With PBE, we obtain for Cd4S3Te (space group Amm2) a lattice constant a of 4.319 Å, a b-axis length of 8.646 Å and a c lattice constant of 12.19 Å.
With r²SCAN, we obtain for LuY3O3S3 (space group Pm) (remark: doubtful: it includes the strain energy of another functional's geometry) a ΔE_mix vs. Pm Y4O3S3 and Pm Lu4O3S3 of 6.971 meV/atom.
With PBEsol, we obtain for a VTa2(001) slab (space group Fmmm) (19.9 Å thick layer) a mean nearest-neighbor separation of 2.634 Å, an extent of the slab's atomic coordinates along the surface normal of 17.38 Å and a shortest nearest-neighbor distance of 2.594 Å.
Calculations on MoFeGe2 (space group P21) with PBE yield a heat of formation of -0.07 eV per atom.
With PBE, we obtain for the (110) surface of HfTaC2 (space group P4/mmm) (9.0 Å film) (remark: doubtful: it includes the strain energy of another functional's geometry) a surface energy per unit area of 1.48 J m⁻².
Calculations on a (110)-oriented slab of PtCo (thickness ≈ 11 Å, Al substituted for the outermost Pt) with WC (remark: doubtful) yield a spin polarization near the Fermi level of -68.67 %.
With LDA, we obtain for a (001)-oriented slab of PaC2 (thickness ≈ 9 Å, Si substituted for the outermost C) (remark: doubtful) a N(E) within ~0.2 eV of E_F of 0.505 states/eV per atom.
Calculations on Zr3PbO8 (space group Cmmm) with PBEsol yield an atomic volume of 13.1 Å³/atom.
Calculations on a Ti5WC6(100) slab (space group C2/m) (12.8 Å thick layer) with LDA yield a calculated band gap of 0.00 eV.
With PBE+D3, we obtain for matlockite-type SrFCl (space group P4/nmm) (remark: doubtful) a hole effective mass (harmonic mean over directions) of 1.587 m0.
With vdW-DF-cx, we obtain for NbAlN2Br2 (space group Pm) an atomic volume of 17.4 Å³/atom.
Calculations on the As_S defect in Hf2SSe3 (space group P3m1) (1-in-4 replacement) with HSE06 (remark: doubtful) yield a net μ_spin per cell of 0.500 Bohr magnetons and a max. atomic spin moment m_s of 0.111 Bohr magnetons.
With PBE+SOC, we obtain for TaWCo6 (space group P-6m2) (under +0.75% of biaxial strain in the (0001) plane) a N(E) within ~0.4 eV of E_F of 0.888 states/eV per atom.
Calculations on the neutral V_Ti defect in O3-TiNaO2 (supercell of 28 atoms) with PBE (remark: doubtful) yield a net μ_spin per cell of 2.985 Bohr magnetons.
Calculations on Zn3HgCdS5 (space group R3m) with PBEsol yield a heat of formation of -0.61 eV per atom.
Calculations on CoPtSi4 (space group P4/mmm) with PBE yield a N(E) within ~0.4 eV of E_F of 0.238 states/eV per atom.
Calculations on the (100) surface of alpha-PbO2-type SnO2 (space group Pbcn) (7.1 Å film) with r²SCAN yield a CBM depth below vacuum of 6.47 eV. When SnO2 (P42/mnm) is measured, the electron affinity is 4.8 eV.
With rSCAN, we obtain for the (100) surface of HfSnO4 (space group Cmmm) (10.1 Å film) a CBM depth below vacuum of 6.02 eV.
Calculations on a B1 LaAs(001) slab (6.1 Å thick layer) with MACE-MPA-0 (machine-learned potential) yield a surface energy per unit area of 0.56 J m⁻².
With PBE, we obtain for Sn2Si3Ge4C (space group P3m1) a heat of formation of 0.38 eV per atom.
With PBEsol, we obtain for a Ba2HF3(11-20) slab (space group R3m) (6.6 Å thick layer) a calculated band gap of 3.12 eV.
With HSE06@PBE, we obtain for SnSi2O6 (space group C2) a calculated band gap of 5.08 eV.
Calculations on the Rb_Ba defect in PtBaP (space group P213) (1-in-8 replacement) with r²SCAN yield a substitution energy E_sub of 1.61 eV.
With r²SCAN, we obtain for the (010) surface of Pd3P (space group Pnma) (11.1 Å film) a surface energy per unit area of 1.33 J m⁻².